Simulation summary

We ran harmonic transition-state theory on r2SCAN+rVV10//rev-vdW-DF2 on SiHCl₃* → SiCl₃* + H* over Si-terminated CoSi₂(111) in the presence of 6.3 CH₂CHCH₂ per nm² (lateral cell area: 1.12 nm²) (remark: the same calculation in rev-vdW-DF2 missed its lab check on clean surfaces' barriers; the surface itself rearranges; the barrier may be too high, as the path starts above the reactants' lowest state; the layer rearranges into a higher form than its reference, and a lower one may exist; the search may have missed a lower arrangement of the layer; the barrier may be too low, as DFT didn't follow the whole path; may be too fast, as any rise to the separated fragments isn't counted) and found that its log10 of the forward rate constant in s⁻¹ (200 °C) is -11.4, its log10 of the forward rate constant in s⁻¹ (300 °C) is -7.3 and its log10 of the forward rate constant in s⁻¹ (400 °C) is -4.4.
We ran binary-encounter-Bethe (BEB) theory on G0W0 levels//ωB97X-D3(BJ) on gaseous Ga(OH)2 (name: dihydroxogallium) (remark: not checked against measurements) and found that its total electron-impact ionization cross section at 70 eV is 7.19 Å², its total electron-impact ionization cross section at 100 eV is 7.30 Å², its total electron-impact ionization cross section at 200 eV is 6.33 Å², its total electron-impact ionization cross section at 500 eV is 4.12 Å² and its total electron-impact ionization cross section at 1000 eV is 2.64 Å².
When TS2 for cleavage of the Si–O bond of the SiO₂ model cluster Si(OH)₃-OSi(OH)₃ by HF in water (no further explicit waters, etchant at 1 mol/L, associative path; at this point: Si-O breaks and H transfer) is calculated with B3LYP-D4/C-PCM, the Si-O distance (bond to the leaving group) is 2.543 Å and the magnitude of the imaginary frequency is 96 cm-1.
When a Cu-for-Ti substitution in anatase TiO₂ [I4₁/amd, no. 141] (net magnetization 3 μB (q = 0), 2 μB (q = -1)) is calculated with HISS (remark: the same atoms are lower as another defect; such values missed their lab check), the emission width at 0 K (electron capture at charge 0) is 0.49 eV.
We ran r2SCAN+rVV10 on lone Sc atom on a substrate-free pristine 1T-HfS₂ single layer (at its adsorption site) (remark: this method missed its lab check) and found that its distance from the sheet's mid-plane is 2.55 Å.
When an In atom (bonded to 6 O; 3.10 Å from the defect) at an O vacancy holding two H (charge +2; as one H on metal and a hydroxyl; the missing O was bonded to 3 In; nearest metals In at 2.1 Å, In at 2.1 Å, In at 2.2 Å, In at 3.0 Å and In at 3.5 Å) in amorphous In-Ga-Zn oxide (In:Ga:Zn = 4:1:1) is calculated with HSE06 on r2SCAN geometries (remark: such values missed their lab check, which had only other elements; a learned potential made the glass; the structure isn't a minimum in HSE06), the quadrupole coupling C_Q of ¹¹⁵In is 120 MHz.
When the reaction O-H* + O-Sn(NMe2)3* → (O)2Sn(NMe2)2* + HNMe2 (later ligand exchange; following O-H* + Sn(NMe2)4 → O-Sn(NMe2)3* + HNMe2; the grafted Sn is bonded to two O and one OH of the surface) on hydroxylated monoclinic HfO2(001), with 7.6 bridging OH per nm² (1.06 nm² cell) is calculated with r2SCAN+rVV10, the highest occupied level of the slab (after the step, with any gaseous product gone, relative to vacuum) is -5.11 eV, the lowest unoccupied level of the slab (after the step, with any gaseous product gone, relative to vacuum) is -1.74 eV and the change in the cell's outward dipole (after the step, with any gaseous product gone, from the surface before the step) is 0.23 e Å.
When a neutral N atom on Si's site in clean Si(001) 2×1 surface, four-dimer cell (lateral cell area of 1.18 nm²) is calculated with r2SCAN+rVV10 (remark: includes a rearrangement of the surface), the mean length of the N atom's bonds to the host (in the top atomic layer) is 1.82 Å, the mean length of the N atom's bonds to the host (in the third atomic layer (between the dimer rows)) is 1.83 Å, the mean length of the N atom's bonds to the host (in the third atomic layer (under a dimer row)) is 1.95 Å, the mean length of the N atom's bonds to the host (in the fourth atomic layer (between the dimer rows)) is 1.83 Å, the mean length of the N atom's bonds to the host (in the fourth atomic layer (under a dimer row)) is 1.82 Å and the mean length of the N atom's bonds to the host (in the sixth atomic layer) is 2.01 Å.